MoNCl4* on the Mo/N-terminated β-Mo2N(001) surface
functional: r2SCAN+rVV10//rev-vdW-DF2
remark: the same calculation in rev-vdW-DF2 missed its lab check; some starts fell apart, so it may be short-lived
formation energy referenced to solid Mo and gas-phase HCl, NH3 and H2: -6.40 eV

CH2 on Mo(321)
functional: rev-vdW-DF2
remark: this method missed its lab check
energy of formation from CH4(g) and H2(g): 0.33 eV

CuH adsorbed on Cu(111)
functional: rev-vdW-DF2
remark: this method missed its lab check
ΔE_form with Cu(s) and H2(g) as reference states: 0.84 eV

an O vacancy near the interface of amorphous SiO2 on amorphous InGaZnO4, 4.3 Å into the amorphous SiO2 from interface 2, at a site bonded to 2 Si, Fermi level at the VBM of amorphous InGaZnO4, against O2 molecules
functional: HISS
remark: one site in one model; not checked against measurements
formation energy of the defect with charge q = 0: 5.74 eV

atomic H on Cp-precovered Rh(211) (2.2 Cp/nm²), supercell area of 1.78 nm²
functional: rev-vdW-DF2
remark: this method missed its lab check on clean surfaces
ΔEf (vs. H2(g)): -0.49 eV

O_i defect in amorphous In-Ga oxide, cation ratio In:Ga = 3:1, site whose q = 0 relaxed structure is a peroxide, In–O distances 2.09 and 2.23 Å to one O and 2.20 and 2.22 Å to its partner, n-type limit with EF at the CBM, ½O2 reservoir
functional: r2SCAN
remark: a learned potential made the glass; not checked against measurements, and a related check on crystals missed; one site in one model
formation energy at charge 0: 0.88 eV
formation energy at charge -2: 0.09 eV

low-density amorphous InGaZnO4 (mass density 5.53 g/cm³) containing an O_i defect, site forming a peroxide in charge state 0, one O bonded to Ga (1.87 Å) and Zn (1.95 Å), the other to two Zn (1.96 and 2.19 Å), Fermi level at the CBM, relative to ½O2
functional: DD-PBE0
remark: a learned potential made the glass; not checked against measurements, and a related check on crystals missed; a single hole may be bound too weakly; one site in one model
formation energy at charge -1: -0.53 eV

SiSiSi on Ru(10-15)
functional: rev-vdW-DF2
remark: this method missed its lab check; an adsorbate's atoms are at most weakly bonded to each other; some starts fell apart, so it may be short-lived
energy of formation from SiH4(g) and H2(g): -6.49 eV

SiHN(C(CH3)(NCH(CH3)2))(CH(CH3)2)(ad) on the (110) face of CoSi2 ending in a mixed Co–Si layer
functional: rev-vdW-DF2
remark: this method missed its lab check
formation energy ΔEf with respect to gaseous CH4, NH3, SiH4 and H2: 4.81 eV

Ti(CH3CH(CH3)OH)(CH3CH(CH3)O)(NH2) adsorbed on N/Ti-terminated TiN(100)
functional: optB88-vdW//rev-vdW-DF2
remark: the same calculation in rev-vdW-DF2 missed its lab check
ΔEf (vs. Ti(s), CH4(g), H2O(g), NH3(g), H2(g)): 0.25 eV

Ir(cyclo[C(CHCH3)CHCHCHCH]) adsorbed on Si-terminated IrSi(011) (axes b < a < c)
functional: rev-vdW-DF2
remark: this method missed its lab check
formation energy (reference species: Ir(s), CH4(g), H2(g)): 5.70 eV

CH2 on the Si-terminated (021) facet of TiSi2 in the C49 structure (axis convention a < c < b)
functional: optB88-vdW//rev-vdW-DF2
remark: the same calculation in rev-vdW-DF2 missed its lab check
energy of formation from CH4(g) and H2(g): 0.57 eV

N on O's site in amorphous In-Ga oxide (In:Ga = 1:2), at an O site originally bonded to Ga at 1.88 Å, Ga at 1.94 Å, Ga at 2.03 Å, Ga at 2.07 Å, Fermi level at the conduction band minimum, against ½N2 and ½O2
functional: r2SCAN
remark: a learned potential made the glass; not checked against measurements, and a related check on crystals missed; one site in one model
formation energy at charge +1: 5.93 eV
formation energy at charge -1: 4.20 eV

nitrogen substituting for oxygen in amorphous indium gallium oxide with In:Ga = 1:5, O site with O–Ga bonds of 1.84, 1.84 and 1.92 Å before defect formation, εF at the CBM, μ = ½E(N2) and ½E(O2)
functional: DD-PBE0
remark: a learned potential made the glass; not checked against measurements, and a related check on crystals missed; one site in one model; includes a lasting rearrangement of the glass
formation energy at charge +1: 5.76 eV

SiHCl on Co/Si-terminated CoSi(100)
functional: rev-vdW-DF2
remark: this method missed its lab check
E_form (ref. SiH4(g), HCl(g), H2(g)): -1.80 eV

Mo(N(CH3)2)2 adsorbed on Si-terminated tetragonal MoSi2(112)
functional: RPBE//rev-vdW-DF2
remark: the same calculation in rev-vdW-DF2 missed its lab check
formation energy referenced to solid Mo and gas-phase CH4, NH3 and H2: 3.37 eV

CCC adsorbed on Al/Ni-terminated NiAl(110)
functional: RPBE//rev-vdW-DF2
remark: the same calculation in rev-vdW-DF2 missed its lab check
energy of formation from CH4(g) and H2(g): 7.10 eV

Ni(acac) adsorbed on Ni/Si-terminated NiSi(111), acac: acetylacetonate
functional: optB88-vdW//rev-vdW-DF2
remark: the same calculation in rev-vdW-DF2 missed its lab check
formation energy referenced to solid Ni and gas-phase CH4, H2O and H2: 2.80 eV

NbCp adsorbed on Si-terminated NbSi2(10-12)
functional: rev-vdW-DF2
remark: this method missed its lab check
formation energy (reference species: Nb(s), CH4(g), H2(g)): 3.27 eV

CCHCHC on Ir(111)
functional: optB88-vdW//rev-vdW-DF2
remark: the same calculation in rev-vdW-DF2 missed its lab check
energy of formation from CH4(g) and H2(g): 3.99 eV

CH3CCH3 adsorbed on Si-terminated tetragonal WSi2(112)
functional: RPBE//rev-vdW-DF2
remark: the same calculation in rev-vdW-DF2 missed its lab check
energy of formation from CH4(g) and H2(g): 2.86 eV

O at an interstitial site in amorphous In-Ga-Zn oxide (In:Ga:Zn = 4:2:3 at. ratio), at a site where it rests at charge 0 as a peroxide ion, with O bonded to Ga at 1.96 Å, In at 2.19 Å, and O bonded to In at 2.09 Å, Zn at 2.19 Å, In at 2.64 Å, Fermi level at the conduction band minimum, against ½O2
functional: HISS
remark: a learned potential made the glass; not checked against measurements, and a related check on crystals missed; one site in one model; includes a lasting rearrangement of the glass
formation energy at charge -2: -1.71 eV

one added water molecule (whole or as two hydroxyls) in amorphous In-Ga-Zn oxide (In:Ga:Zn = 1:1:4), at a site beside a void where it rests at charge 0 as two hydroxyls, with O bonded to Zn at 2.06 Å, Zn at 2.14 Å, In at 2.20 Å, and O bonded to Zn at 2.06 Å, In at 2.20 Å, Fermi level at the conduction band minimum, against water vapour
functional: HISS
remark: a learned potential made the glass; not checked against measurements, and a related check on crystals missed; without dispersion; one site in one model
formation energy at charge 0: -1.36 eV

self-trapped-hole peroxide center with net charge +2 in amorphous In-Zn mixed oxide ([In]:[Zn] = 1:2), on atoms within a few Å of an O site at the top of the valence band, originally bonded to Zn at 1.89 Å, Zn at 2.00 Å, In at 2.17 Å, In at 2.51 Å, Fermi level at the conduction band minimum, against the perfect film
functional: HSE06 (relaxed in HSE06)
remark: a learned potential made the glass; not checked against measurements, and a related check on crystals missed; one site in one model; includes a lasting rearrangement of the glass
formation energy at charge +2: 2.84 eV